Computed values

Compound  Space group  Functional  Result
Eu2Sn3O8  C2/m  r²SCAN  calculated E_gap with SO coupling 0.00 eV
ZnTi2O2(PO4)2  Fdd2  r2SCAN with spin–orbit coupling  valence-band spin-splitting energy 0.00 meV; conduction band spin-splitting energy 0.00 meV
CuNi3S8  R-3  r²SCAN  magnetic moment 0.13 μ_B/atom
monoclinic La3Ni4Si2  C2/m  r²SCAN  intraband plasma frequency 2.69 eV; vF,rms 2.59 ×10⁵ m/s; ρλ 19.6 ×10⁻¹⁶ Ω m²; minimum plasma energy ħω_p 1.81 eV; largest principal plasma frequency 3.10 eV; ρ × λ (best axis) 15.0 ×10⁻¹⁶ Ω m²
tetragonal AlLa6Y  P4/mmm  r²SCAN  σ_abs/V for a small spherical nanoparticle in water at λ = 400–700 nm 16 μm²/μm³; σ_abs/V for a small spherical nanoparticle in water at λ = 700–1350 nm 3.2 μm²/μm³
orthorhombic Ga9Ir3Y2  Cmcm  r²SCAN  Fermi-level density of states 0.25 per eV per atom
orthorhombic BiNaS4Sn2  Fmm2  r²SCAN  spectral reflectance R(λ) at 450 nm 46 %; spectral reflectance R(λ) at 550 nm 43 %; spectral reflectance R(λ) at 633 nm 41 %; spectral reflectance R(λ) at 650 nm 41 %
NbCuSi  P4/nmm  r²SCAN  Nb 4d contribution to N(EF) in states per eV per Nb atom 0.34; Cu 3d contribution to N(EF) in states per eV per Cu atom 0.027; Si 3p contribution to N(EF) in states per eV per Si atom 0.044
monoclinic Au6HfY2  C2/m  r²SCAN  lightness (L*) 76; redness (a*) -1; b* coordinate in CIELAB colour space 7; C* (CIELAB color) 7
tetragonal CrGe3Ti4  I4/mcm  r²SCAN  average Bader volume of Ti 11.5 Å^3; average Bader volume of Cr 13.1 Å^3; average Bader volume of Ge 21.3 Å^3
orthorhombic AlBa5O11Pt2  Pnma  r²SCAN  Fermi-level density of states 0.35 per eV per atom
tetragonal AlCu2GaNi2Ti2  P-4m2  r²SCAN  average QTAIM charge of Ti 1.38 e; average QTAIM charge of Ni -1.23 e; average QTAIM charge of Cu -0.84 e; average QTAIM charge of Ga -0.09 e; average QTAIM charge of Al 1.48 e
monoclinic C12H16ClN  P21  r2SCAN+rVV10 shifted to the HSE06 gap  refractive index extrapolated to infinite wavelength 1.66; optical permittivity ε_opt 2.76; refractive index at a wavelength of 589 nm 1.69; long-wavelength birefringence 0.197; Δn(589 nm) 0.218; Abbe's number 32
KBeCrO3  P21/m  r2SCAN+U  electron effective mass m* 7.50 mₑ
hexagonal B6Cr2Ta  P6/mmm  r²SCAN  average QTAIM charge of Ta 1.59 e; average QTAIM charge of Cr 1.12 e; average QTAIM charge of B -0.64 e
triclinic Ag2BaTe2  P-1  r2SCAN+rVV10  45 component of the elastic stiffness tensor in Voigt notation 0.8 GPa; 46 component of the elastic stiffness tensor in Voigt notation -3.3 GPa; 56 component of the elastic stiffness tensor in Voigt notation -3.7 GPa
ScPtZn  Cmcm  r²SCAN  Vzz(Sc) 1.96 ×10²¹ V/m²; (Vxx − Vyy)/Vzz at the Sc site 0.22; Sc quadrupolar coupling constant CQ (absolute value) 10.4 MHz; highest ν_NQR(Sc) 2.22 MHz; Vzz(Zn) 8.48 ×10²¹ V/m²; (Vxx − Vyy)/Vzz at the Zn site 0.35
orthorhombic Nb5W  Cmmm  r²SCAN  spectral reflectance R(λ) at 450 nm 57 %; spectral reflectance R(λ) at 550 nm 56 %; spectral reflectance R(λ) at 633 nm 57 %; spectral reflectance R(λ) at 650 nm 57 %
rhombohedral Au2BiSb  R-3m  r2SCAN+rVV10  Au 5d contribution to N(EF) in states per eV per Au atom 0.11; Bi 6s contribution to N(EF) in states per eV per Bi atom 0.017; Bi 6p contribution to N(EF) in states per eV per Bi atom 0.62; Sb 5s contribution to N(EF) in states per eV per Sb atom 0.035; Sb 5p contribution to N(EF) in states per eV per Sb atom 0.61
monoclinic O6RhSr2Te  C2/m  r²SCAN  B/G ratio 2.47; longitudinal wave velocity 5.61 km s⁻¹; transverse sound velocity 2.87 km s⁻¹; mean sound speed 3.22 km s⁻¹; T_Debye 400 K; minimum lattice thermal conductivity κ_min 1.1 W/(m K)
orthorhombic At2Bi3NaO4  Amm2  r2SCAN shifted to the HSE06 gap with spin–orbit coupling  refractive index n along [100] at λ = 589 nm 2.98; nb(589 nm) 3.00; nc(589 nm) 2.87
cubic Ga3Sn  Fm-3m  r²SCAN  lightness (L*) 97; redness (a*) 0.00; b* coordinate in CIELAB colour space 0.00; C* (CIELAB color) 0.00
monoclinic FeO6PdTe  C2  r2SCAN+U  average QTAIM charge of Fe 1.62 e; average QTAIM charge of Pd 1.51 e; average QTAIM charge of Te 3.37 e; average QTAIM charge of O -1.08 e
cubic FeSeSn3  Pm-3m  r²SCAN  Fe 3d PDOS per atom integrated over occupied states 7.2; Fe 3d-band center vs. VBM (occupied states) -1.32 eV; Sn 5s PDOS per atom integrated over occupied states 1.6; Sn 5s-band center vs. VBM (occupied states) -6.69 eV; Sn 5p PDOS per atom integrated over occupied states 2.2; Se 4p PDOS per atom integrated over occupied states 4.7